Task: estimate the r2SCAN+rVV10 shifted to the HSE06 gap result for C₃₂H₁₆Cl₂N₈Sn (P1̄).
Answer: zero-frequency electronic refractive index 2.51, clamped-ion dielectric permittivity ε(∞) 6.28, optical birefringence (λ → ∞) 1.277, birefringence at 589 nm 1.621, absorption threshold for vertical transitions at α = 1 μm⁻¹ 1.34 eV and computed absorption onset relative to the band gap 0.04 eV

Task: estimate the r²SCAN result for Nb12NiAl3 (Pmmm).
Answer: orbital-resolved DOS at EF for Nb 4d (eV⁻¹ per Nb atom) 1.30, orbital-resolved DOS at EF for Ni 3d (eV⁻¹ per Ni atom) 0.96 and orbital-resolved DOS at EF for Al 3p (eV⁻¹ per Al atom) 0.34

Task: estimate the r2SCAN+rVV10 shifted to the HSE06 gap result for AlSn4Se6 (P1).
Answer: zero-frequency electronic refractive index 3.07, clamped-ion dielectric permittivity ε(∞) 9.43, 589 nm refractive index 3.72, optical birefringence (λ → ∞) 0.343, birefringence at 589 nm 0.648 and absorption threshold for vertical transitions at α = 1 μm⁻¹ 1.22 eV

Q: What does r²SCAN give for Sc3PdSn3 (C2/m)?
A: The imaginary part of the interband dielectric function at 0.5 eV is 66, the imaginary part of the interband dielectric function at 0.75 eV is 46, the imaginary part of the interband dielectric function at 1 eV is 21, the imaginary part of the interband dielectric function at 1.25 eV is 19, the imaginary part of the interband dielectric function at 1.5 eV is 19 and the imaginary part of the interband dielectric function at 2 eV is 15.